Simulation summary

Task: estimate the WC result for KScSiO₄ in No. 173.
Answer: hole mass (harmonic mean over directions) 2.671 m_e

Task: estimate the LDA result for ordered MgS₀.₂Te₀.₈ in No. 160.
Answer: hole mass (harmonic mean over directions) 0.477 m_e

Q: What does PBE+D3(BJ) give for antimony tritelluride in No. 62 (remark: doubtful)?
A: The hole mass (harmonic mean over directions) is 1.329 m_e.
Measurements on Sb2Te3 (R-3m) find a hole mass of 0.34 m_e (300 K).

Q: What does WC give for TiSiO4 in Cmmm?
A: The hole mass (harmonic mean over directions) is 1.859 m_e.

Q: What does WC give for YSc₃InN₅ in No. 160?
A: The hole mass (harmonic mean over directions) is 0.401 m_e.

Q: What does PBE give for TlInSeTe in No. 46 (under biaxial strain of -2% in the (010) plane)?
A: The hole mass (harmonic mean over directions) is 0.331 m_e, the energy relative to the unstrained cell is 3.714 meV/atom and the mean in-plane stress, positive in tension is -0.938 GPa.

Task: estimate the GLLB-SC result for cubic perovskite lead metastannate.
Answer: hole mass (harmonic mean over directions) 1.040 m_e

Q: What does GFN1-xTB (tight binding) give for SnSi₅C₆ in No. 8 (+0.75% axial strain in the [001] direction)?
A: The hole mass (harmonic mean over directions) is 1.280 m_e, the energy relative to the unstrained cell is 0.823 meV/atom and the uniaxial stress, positive in tension is 3.013 GPa.

Q: What does PBEsol give for SnPbSi2O8 in Pm?
A: The hole mass (harmonic mean over directions) is 2.757 m_e.

Q: What does PBE give for Li7AgO4 in P-43m?
A: The hole mass (harmonic mean over directions) is 1.852 m_e.

Q: What does PBE give for NaLi₂F₃ in No. 139 (+1% axial strain in the [001] direction) (remark: doubtful)?
A: The hole mass (harmonic mean over directions) is 2.401 m_e.

Q: What does SCAN give for CaSnO₂ in No. 99?
A: The hole mass (harmonic mean over directions) is 1.086 m_e.

Task: estimate the PBE+D3(BJ) result for LiSbO₂ in No. 156.
Answer: hole mass (harmonic mean over directions) 0.378 m_e

Task: estimate the PBEsol result for ZnSiS₃ in No. 9 (+3% axial strain in the [001] direction) (remark: doubtful).
Answer: hole mass (harmonic mean over directions) 1.516 m_e

Q: What does TASK give for zinc-blende GaAs in F-43m?
A: The hole mass (harmonic mean over directions) is 0.153 m_e.
In experiments on GaAs (F-43m), the hole mass is 0.45 m_e (300 K).

Task: estimate the rVV10 result for SnPbGe₂Se₄ in No. 6.
Answer: hole mass (harmonic mean over directions) 0.355 m_e

Task: estimate the PBEsol result for MgZn₅O₆ in No. 156 (under biaxial strain of -1% in the (0001) plane) (remark: doubtful: the differences between the cells may be largely numerical noise or rounding).
Answer: hole mass (harmonic mean over directions) 0.582 m_e

Q: What does PBEsol give for Ba₂SrWO₆ in No. 148 (remark: doubtful)?
A: The hole mass (harmonic mean over directions) is 2.713 m_e.

Q: What does PBE give for Mg3Cd2O5 in I4/mmm (+1.2% biaxial strain in the (100) plane) (remark: doubtful)?
A: The hole mass (harmonic mean over directions) is 0.678 m_e.

Task: estimate the PBE+D3(BJ) result for SnPtS₄ in No. 156 ((0001)-plane biaxial strain: +1.6%, cell clamped out of plane) (remark: doubtful).
Answer: hole mass (harmonic mean over directions) 1.176 m_e

Task: estimate the rev-vdW-DF2 result for BaCaHf2O6 in P4/mmm (remark: doubtful).
Answer: hole mass (harmonic mean over directions) 1.266 m_e

Q: What does PBE give for KInS₂ in No. 166 (under biaxial strain of -0.75% in the (0001) plane)?
A: The hole mass (harmonic mean over directions) is 0.669 m_e.

Task: estimate the LDA result for WMoSTe3 in P3m1 (+2% uniaxial strain along [11-20], other dimensions held) (remark: doubtful: the gap is so narrow that the bands may be inverted).
Answer: hole mass (harmonic mean over directions) 0.990 m_e

Q: What does PBE give for Cd2ZnCl6 in P-3m1 (+1.5% uniaxial strain along [11-20]) (remark: doubtful)?
A: The hole mass (harmonic mean over directions) is 1.723 m_e.